Computed values

trigonal ordered Sn0.25Si0.25Ge0.5 (space group P3m1, No. 156) by DFT (PBE) -> ΔHf 0.10 eV/atom
hexagonal NbLiO2 (space group P-6m2, No. 187) by DFT (PBE) -> ΔHf -1.87 eV/atom
monoclinic GaIr4Zr2Sr2 (space group C2/m, No. 12) by PET-MAD-S 1.6 (machine-learned potential) (remark: doubtful: it relaxed to a cell whose proportions differ from the given one's by over 8%) -> ΔHf -0.57 eV/atom
trigonal ordered W0.5Mo0.5SSe (space group P3m1, No. 156) by PET-OMAD-S (machine-learned potential) (remark: doubtful: it includes the strain energy of another functional's geometry) -> ΔHf -0.79 eV/atom
ZrCoGe2 (space group Pmc21) by DFT (PBEsol) -> ΔHf -0.38 eV/atom
hexagonal Al9Cr2Pr (space group P6/mmm, No. 191) by DFT (PBE) -> ΔHf -0.10 eV/atom
trigonal Ca2PH (space group P3m1, No. 156) by DFT (PBE) -> ΔHf -0.83 eV/atom
SnGe3Si2N8 (space group Pm) by DFT-LDA (remark: doubtful: it includes the strain energy of another functional's geometry) -> ΔHf -0.58 eV/atom
rhombohedral Ga4BAs5 (space group R3m, No. 160) by PBE+D3(BJ) -> ΔHf -0.15 eV/atom
orthorhombic Hf2ScKO6 (space group Amm2, No. 38) by r2SCAN+rVV10 (remark: doubtful: it includes the strain energy of another functional's geometry) -> ΔHf -3.50 eV/atom
monoclinic Zn6CdO7 (space group C2/m, No. 12) by MACE-MPA-0 (machine-learned potential) -> ΔHf -1.37 eV/atom
rhombohedral Zr3O (space group R-3c, No. 167) by r2SCAN meta-GGA -> ΔHf -1.53 eV/atom
CaZnO2 (space group R3m) by revPBE (remark: doubtful: it includes the strain energy of another functional's geometry) -> ΔHf -1.90 eV/atom
trigonal Mn2CdTe3 (space group P-3m1, No. 164) by DFT (PBEsol) (remark: doubtful: it includes the strain energy of another functional's geometry) -> ΔHf -0.03 eV/atom
orthorhombic AlB3N4 (space group Pmm2, No. 25) by DFT (PBEsol) (remark: doubtful: it includes the strain energy of another functional's geometry) -> ΔHf -0.89 eV/atom
La2AgCuAs4 (space group P-4m2) by DFT (PBE) -> ΔHf -0.83 eV/atom
InBN2 (space group R3) by DFT-LDA -> ΔHf -0.52 eV/atom
orthorhombic ordered Mg0.5Zn0.5Cl2 (space group Cmmm, No. 65) by DFT (PBE) -> ΔHf -1.44 eV/atom
TiWSi4 (space group F222) by PW91 -> ΔHf -0.40 eV/atom
orthorhombic ordered In0.5Al0.5P0.5Sb0.5 (space group Pmm2, No. 25) by PET-MAD-S 1.6 (machine-learned potential) -> ΔHf -0.32 eV/atom
In4GaBSb6 (space group Cm) by DFT (PBEsol) -> ΔHf 0.10 eV/atom
trigonal Ga2AlIn3P3As3 (space group P31c, No. 159) by r2SCAN meta-GGA -> ΔHf -0.40 eV/atom
orthorhombic Mg14SiSb (space group Amm2, No. 38) by SevenNet-l3i5 (machine-learned potential) -> ΔHf 0.02 eV/atom
monoclinic ZrSi3O8 (space group P2/m, No. 10) by DFT (PBEsol) -> ΔHf -2.85 eV/atom